Within r2SCAN meta-GGA, interstitial H at the Σ7 (321)[-111] symmetric tilt grain boundary in CsCl-type RuAl (most energetically favourable interstice, solute density of one atom per 1.00 nm²) (remark: not checked against measurements) is found to have an energy change on segregation from an interstitial site in bulk RuAl (negative if energetically favourable) of -0.45 eV.